Formula & Symmetry & Case & Method & Computed band-gap energy [eV] & experiment \\
\hline
Mg$_3$ZnO$_4$ & #65 & -2% (001) biaxial strain & HSE06@PBE & 5.50 & - \\
SrPbZrTiO6 & Pmm2 & - & HSE06 & 3.67 & - \\
Heusler MoCo2Si & Fm-3m & - & AM05 & 0.00 & - \\
Pt$_3$NiGeSi$_3$ & #6 & P = 16 GPa & PBE & 0.00 & - \\
α-quartz silica & - & +3% axial strain along [1$\bar{1}$00] at fixed cross-section & HSE06 & 7.38 & unstrained SiO2 (quartz, P3121): band gap = 9.0 eV (approximate) \\
sodium tellurite (Na$_2$TeO$_3$) & #28 & uniaxial strain ∥ [100]: -0.75% & r2SCAN & 2.82 & - \\
Ba2TiSnO6 & P4/mmm & at 9 GPa & PBE0 & 4.14 & - \\
Nb$_2$MoReSeS$_7$ & - & atomically thin sheet, -1.5% in-plane biaxial strain & revPBE & 0.00 & - \\